Calculated properties

Ga–N bond cleavage in Ga(OH)2(H2O)-NHGa(OH)2(H2O) (a cluster model of GaN) by H2SO4 in aqueous solution, 1 M pre-complexed etchant, +3 explicit H2O, new metal-ligand bond forms first by PBE0-D3(BJ)/SMD//B3LYP-D4 (remark: this method missed its lab check; the metal has fewer neighbors than in many solids, so may react far more easily than its film; the metal may hold too few waters; ωB97M-V's barriers on metals are below measured ones; forms with a further bridge, which can be much lower, were left out) => effective activation Gibbs energy at 25 °C (maximum rise above the lowest preceding minimum, reactants included) 69.6 kJ mol⁻¹, per-bond log10 TST rate (rate in s⁻¹) for 1 M preassociated etchant at T = 25 °C 0.6